dipolar dissociation (DD) channel e⁻ + RuOBr$_{4}$ → Br⁻ + [RuOBr$_{3}$]⁺ + e⁻ (gas phase) by ωB97M-V//ωB97X-D3(BJ) (remark: not checked against measurements) => thermodynamic threshold (T = 0 K) 7.22 eV